Within rev-vdW-DF2, CCCHCO adsorbed on Co(0001) is found to have a net Bader charge of the adsorbate of -1.34 e, an adsorption-induced work function change at a coverage of one adsorbate per 0.85 nm² of -0.08 eV and an upper end of the adsorbate's harmonic vibrational spectrum of 3035 cm-1. Within r2SCAN+rVV10, ZrCp(NMe2)3 adsorbed on Si(100)-(2×1), with one H on each dimer atom (associative (non-dissociative) adsorption at 0.85 nm⁻²) is found to have a net Bader charge of the adsorbate of 0.01 e and a ΔE_vac on adsorption of -0.23 eV.